DFT results

Compound, Symmetry, Case, Method, Remark, Result
V_O near an interface of HfO2/SiO2/Si(110), -, "0.5 Å into the amorphous SiO2 from interface 1, the upper (110) face of Si against SiO2, total charge +1, reaction: among the atoms of Si-H-Si, a step that breaks Si-H and forms Si-Si and O-H", DFT-r2SCAN, "one path at one site in one model; a more direct path may be much lower; more than one step, with one saddle converged; the products have a lower arrangement; not checked against measurements", reverse reaction barrier 1.12 eV
W(110) with adsorbed WO(C2H4)Cl3, -, -, rev-vdW-DF2, "some starts fell apart, so it may be short-lived", work function change upon adsorption at one adsorbate per 1.14 nm² 0.08 eV
(-111)-oriented monoclinic ZrO2 after surface hydroxylation (4.5 × 10¹⁴ OH/cm² in bridging sites), -, "surface Zr atom (bonded to 6 O, and to N of the adsorbate; 1.5 Å below the adsorbate-free surface's top heavy atom) beside intact adsorbed NMe3, adsorbate coverage of 0.75 per nm²", r2SCAN+rVV10, -, d_min(Zr–O) 2.06 Å; maximum Zr–O bond length 2.35 Å; Zr–N(ads) bond length 2.57 Å
clean Co(0001), -, "C atom (in C11H10Co2O5; bonded to 2 C and 2 Co) of the adsorbed product of the step CCTBA → CO* + C11H10Co2O5* (CCTBA dissociates at its Co-C bond), adsorbate coverage of 1.19 per nm²", r2SCAN ΔSCF on r2SCAN+rVV10 geometries, "its lab check passed, but had no case like this; the product may have lower forms", "C 1s binding energy (referenced to the Fermi level, calibrated to one measured line) 283.64 eV"
"Si-C oxidation in Si(OH)F2-CH2SiH3 (SiC or SiCO cluster model) by H2O2 with F⁻, aqueous", -, "microsolvated by 3 additional waters, 1 M etchant with its components preassociated, oxidation via a stepwise route", ωB97M-V/C-PCM//B3LYP-D4, this method missed its lab check, "ΔG(separated reactants → reactant complex) at 25 °C 7.5 kJ/mol; G(TS1) − G(separated reactants) for Si–F formation at 25 °C 25.4 kJ/mol; free energy of intermediate 1 (adduct) at 25 °C with respect to the separated reactants -6.8 kJ/mol; ΔG(isolated reactants → TS2) at 25 °C (Si-O formation and 3 H transfers in TS2) 69.8 kJ/mol; G_rel of intermediate 2 (adduct, 25 °C, reference: reactants at infinite separation) 30.4 kJ/mol; G(product complex) − G(separated reactants) at 25 °C -325.8 kJ/mol"
orthorhombic IrSi, "Pnma, orthorhombic", "interstitial S diffusion, kick-out of Si by S, highest saddle for diffusion within the (100) plane, S coordinated by 3 Si + 2 Ir, host Si relaxed off lattice sites", DFT-r2SCAN, "rough, from a coarse k-mesh", Ω_rel 17.5 Å3
Se on S's site beside a vacancy of S in the same plane in free-standing monolayer 2H-WS2, -, -, r2SCAN+rVV10, not checked against measurements, pairing energy for neutral pair from neutral constituents (isolated defects minus complex) 0.02 eV
4H-SiC, P63mc, "interstitial Au, 4H polytype, charge 0, spin 1/2, about C1 symmetry, nucleus: Si with 4 C at 1.85 to 1.91 Å and 1 Si at 2.45 Å, 2.45 Å from the atom with the most spin", PBEsol on HSE06 geometries, this charge is never the stable one, spin density integrated over the atom's Voronoi cell 0.035 electrons
surface reaction SiH3I_ads → SiH2I_ads + H_ads on NiSi(010) terminated by both Ni and Si atoms (axis convention b < a < c), -, -, optB88-vdW//rev-vdW-DF2, the same calculation in rev-vdW-DF2 missed its lab check; it probably has a faster way to split, barrier height from the adsorbed reactant to the transition state 0.07 eV; transition-state energy relative to the gas-phase reactant -0.96 eV
anatase TiO2, "I41/amd, tetragonal", "Cu-for-Ti substitution, total magnetic moment 4 μB for q = +1 and 3 μB for q = 0", DD-r2SCAN, the same atoms are lower as another defect; such values missed their lab check, "effective phonon energy ħΩ in charge state +1, along the +1/0 configuration coordinate 36 meV; Franck–Condon energy E_FC in final charge state 0, from the ground-state geometry of initial charge state +1 1.14 eV; Huang–Rhys factor on the q = 0 potential energy surface, starting from the q = +1 structure 26; effective phonon energy ħΩ in charge state 0, along the +1/0 configuration coordinate 38 meV; PL FWHM (0 K, electron capture, initial charge +1) 0.52 eV"
monoclinic-phase (001) HfO2 on top of a-SiO2, -, Hf atom (bonded to 6 O at 2.05 to 2.25 Å; 2.2 Å from the defect's centre; 4.1 Å into the monoclinic HfO2 from the interface) at an O vacancy (charge +1; spin moment 1 μB; 5.9 Å into the monoclinic HfO2 from the interface) in a stack, PBEsol ΔSCF on HSE06 geometries, "atoms' shifts narrowly missed their lab check; one small model of the interface; the mean of any spin-split line; includes a move of the unpaired electrons, which photoemission may not show; the frozen core made Hf's shifts 21% too large in test molecules", Hf 4f XPS chemical shift from the mean line inside the monoclinic HfO2 layer of the defect-free stack -0.12 eV
non-crystalline In–Ga–Zn oxide with [In]:[Ga]:[Zn] = 3:2:1, -, "Ga atom (neighbours O at 1.88, 1.94, 1.99, 2.14 and 2.19 Å; H at 1.73 Å; nearest metal In at 2.89 Å; 1.73 Å from the defect) at interstitial H (charge -1; as H on metal; nearest metals Ga at 1.7 Å, Ga at 1.9 Å, Ga at 2.8 Å, Ga at 2.9 Å and In at 3.3 Å)", DFT-r2SCAN, "not checked against measurements; a learned potential made the glass; usually not the lowest form at this charge; without the cell's charged background, about 0.2 eV higher per unit of positive charge; with the core hole its sign may differ", initial-state gallium 1s core-electron binding energy minus its mean value in the film without defects -0.14 eV; initial-state Ga 1s core-level shift (CLS) from the same atom's binding energy in the pristine structure -0.24 eV
bare (110) surface of NiAl, -, "ordered monolayer of the phosphonic acid C10H6F17O3P (R-PO(OH)2 → RPO3H* + ½ H2, R = 1H,1H,2H,2H-perfluorodecyl), 3.46 × 10¹⁴ molecules/cm², 2 per cell", r2SCAN+rVV10 on rev-vdW-DF2 geometries, this kind of calculation missed its lab check; such changes were mostly too negative, work function change upon coating -0.52 eV
host O atom near the a-SiO2/β-Ga2O3(-201) interface, -, "1.4 Å into the amorphous SiO2 from interface 1, total charge +1, reaction: among the atoms of O-H, a step that breaks Ga-O and O-H and forms O-H", r2SCAN + transition-state theory with a kT/h prefactor, one path at one site in one model; a more direct path may be much lower; not checked against measurements, log10 of the ZPE-corrected forward rate constant in s⁻¹ at 125 °C 6.3; log10 of the ZPE-corrected forward rate constant in s⁻¹ at 400 °C 9.2
zinc-blende Si0.5Ge0.5, -, "Cd-for-Si substitution, an ordered alloy, charge 0, spin 1, about C3v symmetry, nucleus: Ge with 3 Si at 2.37 Å and 1 Cd at 2.50 Å, 4.21 Å from the atom with the most spin", DD-PBE0 on HSE06 geometries, the ground state is unsure; probably depends on the cell's size, spin density integrated over the atom's Voronoi cell 0.012 electrons
Pd_Ni substitutional defect in amorphous Ni50Ta50, -, averaged over the different sites, DFT-r2SCAN, not checked against measurements; a learned potential made the glass; only 2 sites gave a value, substitution energy with bulk Pd and bulk Ni as reference states 0.22 eV
InN (0001) face covered with adsorbed hydrogen, -, "reaction AlCH3(g) + H* → AlH(CH3)* (insertion in a surface bond) at a surface In atom, three out of four top-layer atoms carry H, 1.30 nm² simulation cell", transition-state theory on rev-vdW-DF2//r2SCAN+rVV10, not checked against measurements; a carrier lies partly on the slab's underside, log10 of the rate constant in s⁻¹ from the adsorbed state at 400 °C 9.8; log10 of the rate constant in s⁻¹ from the adsorbed state at 550 °C 10.5; log10 of the rate constant in s⁻¹ from the adsorbed state at 700 °C 11.0
wurtzite GaN, -, "F in an interstitial position adjacent to a P-for-N substitution, charge +1, Cs symmetry, atom: the defect's P, with 1 F and 3 Ga as neighbours", DFT-r2SCAN, -, largest eigenvalue of the on-site force-constant matrix (all other atoms held fixed) 27.6 eV/Å²; self-force constant along the middle principal axis with the rest of the lattice frozen 21.3 eV/Å²; on-site force constant along the softest direction (all other atoms fixed) 17.5 eV/Å²
the reaction SiH3N(CH3)2* → SiH2N(CH3)2* + H* on Si-terminated PtSi(011) (axes b < a < c) precovered with 5.1 F per nm², -, 1.58 nm² cell, harmonic transition-state theory on RPBE//rev-vdW-DF2, "the surface itself rearranges; the layer rearranges into a higher form than its reference, and a lower one may exist; DFT didn't follow the whole path; may be too fast, as any rise to the separated fragments isn't counted", base-10 logarithm of the forward reaction rate constant in s⁻¹ at 200 °C 0.9; base-10 logarithm of the forward reaction rate constant in s⁻¹ at 300 °C 2.7; base-10 logarithm of the forward reaction rate constant in s⁻¹ at 400 °C 4.1
hexagonal WC, "P-6m2, hexagonal", "Ge-for-C substitution, Δμ_i ≤ 0 and vacancy E_f ≥ 0 as the only bounds on the rich limits, no limits from other compounds", PBEsol on r2SCAN geometries, not checked against measurements, "solution energy of Ge under W-rich conditions, relative to bulk Ge 4.12 eV; solution energy of Ge under C-rich conditions, relative to bulk Ge 4.61 eV"
LaAlO3 in the amorphous state, -, "reaction La-O + CH3OH → La-OCH3 + H-O of one molecule with one La-O bond, at a representative 2.68 Å La–O bond, with the attacked La coordinated by 6 O, and the leaving O by 1 Al and 3 La at 92°, 100° and 141° to that bond", PBE0-D3(BJ) on r2SCAN+rVV10 geometries, "barely checked against measurements; a learned potential made the glass; other bonds change too; probably about 0.2 eV too low, to judge by coupled cluster on molecules; the search is unsure in glasses with a metal; the attacked bond doesn't fully break", barrier height ΔE‡ relative to the infinitely separated molecule and glass 2.66 eV; activation energy relative to the molecule's lowest-energy state next to the bond 0.85 eV
non-crystalline In–Ga–Zn oxide with [In]:[Ga]:[Zn] = 1:3:2, -, "In atom (with a share of the trapped electrons; neighbours O at 2.06, 2.24 and 2.30 Å; nearest metal In at 2.91 Å; 1.34 Å from the defect) at an O vacancy (charge 0; the missing O was bonded to 2 In and 1 Ga; nearest metals In at 1.3 Å, In at 1.8 Å, Ga at 2.9 Å, Zn at 3.3 Å and Zn at 3.5 Å)", LAK on r2SCAN geometries, "such values missed their lab check, which had only other elements; a learned potential made the glass", ¹¹⁵In quadrupolar coupling constant C_Q -422 MHz; quadrupolar asymmetry parameter η_Q 0.29
sinoite (Si2N2O), -, "interstitial Co diffusion, path: the lowest for long-range travel along one line, charge +1", DFT-HSE06, a rival form or path lies close; the supercell may bias an open shell's anisotropy; not checked against measurements, "biaxial strain sensitivity of the activation energy for migration, (001) plane, tension positive -86 meV/%; change in migration barrier per unit tensile strain, uniaxial stress along [100] -8 meV/%"
a shorted capacitor of polar (Pca21) Hf0.5Zr0.5O2 (001) between Ti-ended TiN(111) electrodes, -, "8 cation planes thick, ordered alloy, rock-salt TiN strained to fit the film, abrupt single-domain model, polarization counted from cubic fluorite, with Ru in place of the metal of the electrode's first plane at its top interface, polarized toward the top interface", r2SCAN+rVV10, not checked against measurements, "out-of-plane zero-field polarization of the structure at the film center, relative to cubic fluorite 68.4 μC/cm2; electric displacement D at the film center 72.5 μC/cm2; mid-film strain along the film normal, referenced to bulk with identical in-plane lattice constants -0.7 %; mean out-of-plane polar cation–anion displacement δ_z in the bulk crystal 0.29 Å"
"hydroxylated β-Ga2O3(010), with 5.8 terminal OH and 5.8 bridging OH per nm²", -, "Ga atom (in C2H5Ga; bonded to C, and to 4 O of the surface) of the adsorbed product of the step O-H* + O-GaEt2* → (O)2GaEt* + C2H6 (earlier: GaEt3 binds at O-H and loses Et as C2H6), coverage 0.73 per nm²", r2SCAN+rVV10, the product may have lower forms, d(Ga–C) 1.96 Å; shortest Ga–O bond length to the surface 1.96 Å; longest adsorbate–surface Ga–O bond 2.02 Å; Δz above the uppermost heavy atom of the adsorbate-free surface -0.3 Å
SiO2 on (110)-oriented Si0.75Ge0.25 strained to match the silicon lattice, -, Si atom (bonded to 4 O at 1.59 to 1.63 Å; 3.4 Å from the defect's centre; 2.5 Å into the amorphous SiO2 from the interface) at interstitial H (charge -1; 0.1 Å into the Si0.75Ge0.25 from the interface) in a stack, r2SCAN ΔSCF on HSE06 geometries, atoms' shifts narrowly missed their lab check; one small model of the interface; the frozen core made Si's shifts 12% too large in test molecules; includes this model's interface dipole, ΔE_B(Si 2p) with respect to the mean E_B inside the Si0.75Ge0.25 without the defect 2.81 eV
cubic BN, "F-43m, cubic", "B recoil, 117 eV transferred to an atom coordinated to 4 N, single event, 184 atoms per cell, 0 K, initial momentum along [-1 1 0.2], 43° off the direction to a bonded atom, B lying 2.5 Å downrange at a lateral offset of 0.3 Å", RPBE on r2SCAN geometries, not checked against measurements, excess energy of the relaxed damaged cell over the undamaged cell 29.77 eV
"shorted FeCAP made of (001)-oriented Pca21 Hf0.5Zr0.5O2 and (111)-oriented, tantalum-terminated TaN electrodes", -, "8 cation planes thick, ordered alloy, rock-salt TaN strained to fit the film, abrupt single-domain model, polarization counted from cubic fluorite, with 1/2 H added for each outermost cation at its top interface", LDA on r2SCAN+rVV10 geometries, "not checked against measurements; an electrode reconstructed; such voltages were far off in lab checks, mostly with the wrong sign", "built-in bias V_bi (TE minus BE electron barrier, D = 0) -0.35 V"
Si-I, -, "vacancy adjacent to a substitutional Bi dopant, charge -1, spin 1, about C3v symmetry, nucleus: Si with 4 Si at 2.36 to 2.37 Å, 3.92 Å from the atom with the most spin, mean of 6 alike", DFT-HSE06, -, spin density integrated over the atom's Voronoi cell 0.029 electrons; site-projected net spin of s character (PAW sphere) 0.002 electrons; p-orbital spin population in the atom's PAW sphere 0.011 electrons; d-orbital spin population in the atom's PAW sphere 0.001 electrons
cubic Ni3Al, "Pm-3m, cubic", "randomly distributed O interstitials, 12.0 per 100 host sites, ferromagnetic initial configuration, static lattice, directionally averaged, two-current model", PBEsol + Kubo-Greenwood, "not checked against measurements; spin mixing could raise it; any ferromagnetism of this host is weak, and may not be real", ρ_0 145 μΩ cm; specific residual resistivity of the defects ρ_0/c 12 μΩ cm per % of sites
dissociation of adsorbed Ru(CH2CHCHCH2)(CO)3 to adsorbed Ru(CO)3 and CH2CHCHCH2 on the Ru(0001) surface with CO preadsorbed at a coverage of 7.5 nm⁻², -, periodic surface cell of 1.59 square nanometres, rev-vdW-DF2, the saddle has no imaginary mode on a rigid slab, breaking Ru-C bond distance at the TS 2.52 Å; q_Bader(ads) at the TS -0.77 e; zero-point vibrational energy correction to the forward reaction barrier -0.10 eV
beta-Si3N4, -, "Si-on-N antisite adjacent to a Si-on-N antisite, charge -1, spin 1/2, on the N site with 3 Si at a mean 1.73 Å and the N site with 3 Si at a mean 1.73 Å, about C1 symmetry, nucleus: Si with 4 Si at 2.17 to 2.25 Å, part of the defect, 2.17 Å from the atom with the most spin", DFT-HSE06, this charge is never the stable one, spin density integrated over the atom's Voronoi cell 0.035 electrons; site-projected net spin of s character (PAW sphere) 0.001 electrons; p-orbital spin population in the atom's PAW sphere 0.003 electrons; d-orbital spin population in the atom's PAW sphere 0.006 electrons